{"formula": "amorphous InGaZnO4 generated with a cooling rate of 270 K/ps", "case": "Zn atom (bonded to 4 O; 3.36 Å from the defect) at an O vacancy holding two H (charge 0; as two H on metals; the missing O was bonded to 1 In, 1 Ga and 2 Zn; nearest metals Ga at 1.9 Å, Zn at 2.1 Å, Zn at 3.1 Å, In at 3.3 Å and In at 3.4 Å)", "xc": "DFT (r2SCAN)", "remark": "such values missed their lab check; a learned potential made the glass; includes a lasting rearrangement of the glass", "⁶⁷Zn quadrupolar coupling constant C_Q [MHz]": 25.0, "quadrupole asymmetry parameter η": 0.12}